Simulation summary

formula  system  functional  remark  result
gaseous CoCp(PH3)  name: (cyclopentadienyl)(phosphine)cobalt  ωB97X-D3(BJ)  -  net atomic charge of cobalt in the Hirshfeld scheme 0.05 e; Cp ligand charge (Hirshfeld) -0.20 e; total Hirshfeld charge q of the PH3 moiety 0.15 e; net Hirshfeld spin population at the Co site 1.86; Hirshfeld spin on Cp 0.12; Hirshfeld spin population (Nα − Nβ) of the phosphine moiety 0.02
gaseous CoF⁺  quartet, cation of: cobalt monofluoride  ωB97X-D3(BJ)  -  net atomic charge of cobalt in the Hirshfeld scheme 1.18 e; net atomic charge of fluorine in the Hirshfeld scheme -0.18 e; net Hirshfeld spin population at the Co site 2.75; net Hirshfeld spin population at the F site 0.25
gaseous Co(CO)3  name: tricarbonylcobalt  ωB97X-D3(BJ)  -  net atomic charge of cobalt in the Hirshfeld scheme 0.08 e; charge per CO ligand (Hirshfeld) -0.03 e; net Hirshfeld spin population at the Co site 1.19; Hirshfeld spin per CO -0.06
gaseous Co(O)H2  name: dihydridooxocobalt  ωB97X-D3(BJ)  a species has a lower, rearranged form; the neutral has a lower form  net atomic charge of cobalt in the Hirshfeld scheme 0.33 e; net atomic charge of oxygen in the Hirshfeld scheme -0.27 e; charge on each hydrogen atom by Hirshfeld partitioning -0.03 e; net Hirshfeld spin population at the Co site 0.80; net Hirshfeld spin population at the O site 0.29; unpaired spin population on each hydrogen from Hirshfeld analysis -0.04
gaseous Co(EtCp)⁻  quartet, anion of: (ethylcyclopentadienyl)cobalt  ωB97X-D3(BJ)  -  net atomic charge of cobalt in the Hirshfeld scheme -0.37 e; net Hirshfeld charge on the ethylcyclopentadienyl (EtCp) ligand -0.63 e; net Hirshfeld spin population at the Co site 2.77; Hirshfeld spin population on the ethylcyclopentadienyl ligand 0.23
gaseous CoHCl2  name: dichlorohydridocobalt  ωB97X-D3(BJ)  -  net atomic charge of cobalt in the Hirshfeld scheme 0.34 e; net atomic charge of hydrogen in the Hirshfeld scheme 0.06 e; charge on each chlorine atom by Hirshfeld partitioning -0.20 e; net Hirshfeld spin population at the Co site 2.00; net Hirshfeld spin population at the H site -0.14; unpaired spin population on each chlorine from Hirshfeld analysis 0.07
gaseous Co(SiCl3)(CO)  name: carbonyl(trichlorosilyl)cobalt  ωB97X-D3(BJ)  -  net atomic charge of cobalt in the Hirshfeld scheme 0.24 e; Hirshfeld charge on the trichlorosilyl ligand -0.32 e; CO ligand charge (Hirshfeld) 0.09 e; net Hirshfeld spin population at the Co site 2.05; Hirshfeld spin population on the trichlorosilyl ligand 0.00; Hirshfeld Nα − Nβ for the carbonyl ligand -0.05
gaseous CoCl2(NCMe)  name: (acetonitrile)dichlorocobalt  ωB97X-D3(BJ)  -  net atomic charge of cobalt in the Hirshfeld scheme 0.37 e; charge on each chlorine atom by Hirshfeld partitioning -0.33 e; Hirshfeld charge on the acetonitrile ligand 0.27 e; net Hirshfeld spin population at the Co site 2.69; unpaired spin population on each chlorine from Hirshfeld analysis 0.12; Hirshfeld spin population on the acetonitrile ligand 0.05
gaseous CoFCl2⁺  quartet, rearranged, cation of: dichlorofluorocobalt  ωB97X-D3(BJ)  -  net atomic charge of cobalt in the Hirshfeld scheme 0.72 e; net atomic charge of fluorine in the Hirshfeld scheme -0.23 e; lowest net atomic charge on Cl from Hirshfeld population analysis 0.25 e; most positive Hirshfeld charge on a single Cl atom 0.26 e; net Hirshfeld spin population at the Co site 2.73; net Hirshfeld spin population at the F site 0.20
gaseous CoCl2⁺  quintet, cation of: cobalt dichloride  ωB97X-D3(BJ)  -  net atomic charge of cobalt in the Hirshfeld scheme 0.78 e; charge on each chlorine atom by Hirshfeld partitioning 0.11 e; net Hirshfeld spin population at the Co site 3.00; unpaired spin population on each chlorine from Hirshfeld analysis 0.50
gaseous CoCl2(NHMe2)⁺  quintet, cation of: dichloro(dimethylamine)cobalt  ωB97X-D3(BJ)  -  net atomic charge of cobalt in the Hirshfeld scheme 0.53 e; charge on each chlorine atom by Hirshfeld partitioning -0.02 e; Hirshfeld charge on the dimethylamine ligand 0.50 e; net Hirshfeld spin population at the Co site 2.94; unpaired spin population on each chlorine from Hirshfeld analysis 0.44; Hirshfeld spin population on the dimethylamine ligand 0.18
gaseous CoCp2  name: bis(cyclopentadienyl)cobalt  ωB97X-D3(BJ)  a ground state's spin is unsure  net atomic charge of cobalt in the Hirshfeld scheme 0.12 e; partial charge per Cp ligand (Hirshfeld) -0.06 e; net Hirshfeld spin population at the Co site 0.85; Hirshfeld spin population on each cyclopentadienyl ligand 0.08
gaseous Co(OH)⁻  quartet, anion of: hydroxocobalt  ωB97X-D3(BJ)  -  net atomic charge of cobalt in the Hirshfeld scheme -0.57 e; total Hirshfeld charge on the hydroxido ligand -0.43 e; net Hirshfeld spin population at the Co site 2.89; sum of Hirshfeld spin populations on O and H of the hydroxo ligand 0.11
gaseous CoOCl2⁻  quintet, anion of: dichlorooxocobalt  ωB97X-D3(BJ)  -  net atomic charge of cobalt in the Hirshfeld scheme 0.26 e; net atomic charge of oxygen in the Hirshfeld scheme -0.43 e; charge on each chlorine atom by Hirshfeld partitioning -0.42 e; net Hirshfeld spin population at the Co site 2.81; net Hirshfeld spin population at the O site 0.93; unpaired spin population on each chlorine from Hirshfeld analysis 0.13
gaseous Co(SiCl3)(CO)4⁻  doublet, anion of: tetracarbonyl(trichlorosilyl)cobalt  ωB97X-D3(BJ)  -  net atomic charge of cobalt in the Hirshfeld scheme -0.16 e; Hirshfeld charge on the trichlorosilyl ligand -0.40 e; lowest carbonyl ligand Hirshfeld charge q(CO) -0.13 e; max. signed Hirshfeld charge on one CO ligand -0.09 e; net Hirshfeld spin population at the Co site 0.58; Hirshfeld spin population on the trichlorosilyl ligand 0.06
gaseous CoBr⁺  quartet, cation of: cobalt monobromide  ωB97X-D3(BJ)  -  net atomic charge of cobalt in the Hirshfeld scheme 0.91 e; net atomic charge of bromine in the Hirshfeld scheme 0.09 e; net Hirshfeld spin population at the Co site 2.65; net Hirshfeld spin population at the Br site 0.35
gaseous CoBr(CO)3⁻  doublet, anion of: bromotricarbonylcobalt  ωB97X-D3(BJ)  -  net atomic charge of cobalt in the Hirshfeld scheme -0.11 e; net atomic charge of bromine in the Hirshfeld scheme -0.47 e; lowest carbonyl ligand Hirshfeld charge q(CO) -0.16 e; max. signed Hirshfeld charge on one CO ligand -0.10 e; net Hirshfeld spin population at the Co site 1.07; net Hirshfeld spin population at the Br site 0.06
gaseous CoBr2⁺  quintet, cation of: cobalt dibromide  ωB97X-D3(BJ)  a ground state's spin is unsure  net atomic charge of cobalt in the Hirshfeld scheme 0.63 e; charge on each bromine atom by Hirshfeld partitioning 0.19 e; net Hirshfeld spin population at the Co site 2.85; unpaired spin population on each bromine from Hirshfeld analysis 0.57
gaseous Co(allyl)(CO)2⁻  doublet, anion of: (allyl)dicarbonylcobalt  ωB97X-D3(BJ)  -  net atomic charge of cobalt in the Hirshfeld scheme -0.07 e; total Hirshfeld charge of the allyl fragment -0.46 e; lowest carbonyl ligand Hirshfeld charge q(CO) -0.25 e; max. signed Hirshfeld charge on one CO ligand -0.22 e; net Hirshfeld spin population at the Co site 0.99; Hirshfeld spin population on the allyl ligand 0.01
gaseous Co(CO)2(NO)(N2)  name: dicarbonyl(dinitrogen)(nitrosyl)cobalt  ωB97X-D3(BJ)  -  net atomic charge of cobalt in the Hirshfeld scheme 0.03 e; charge per CO ligand (Hirshfeld) 0.01 e; Hirshfeld charge on the nitrosyl ligand -0.14 e; Hirshfeld charge on the dinitrogen ligand 0.09 e
gaseous CoCp⁻  quartet, anion of: (cyclopentadienyl)cobalt  ωB97X-D3(BJ)  a structure keeps a stray imaginary mode  net atomic charge of cobalt in the Hirshfeld scheme -0.38 e; Cp ligand charge (Hirshfeld) -0.62 e; net Hirshfeld spin population at the Co site 2.77; Hirshfeld spin on Cp 0.23
gaseous CoCp(CO)(NH3)⁻  doublet, in loosely held pieces, anion of: ammine(carbonyl)(cyclopentadienyl)cobalt  ωB97X-D3(BJ)  -  net atomic charge of cobalt in the Hirshfeld scheme -0.07 e; net Hirshfeld spin population at the Co site 1.31
gaseous Co(MeCp)(CO)2  name: dicarbonyl(methylcyclopentadienyl)cobalt  ωB97X-D3(BJ)  -  net atomic charge of cobalt in the Hirshfeld scheme -0.01 e; Hirshfeld partial charge of the methylcyclopentadienyl (MeCp) ligand 0.06 e; charge per CO ligand (Hirshfeld) -0.03 e
gaseous Co(CO)(NO)(PF3)⁺  doublet, cation of: carbonyl(nitrosyl)(trifluorophosphine)cobalt  ωB97X-D3(BJ)  -  net atomic charge of cobalt in the Hirshfeld scheme 0.27 e; CO ligand charge (Hirshfeld) 0.20 e; Hirshfeld charge on the nitrosyl ligand 0.22 e; Hirshfeld partial charge on PF₃ 0.31 e; net Hirshfeld spin population at the Co site 1.76; Hirshfeld Nα − Nβ for the carbonyl ligand 0.01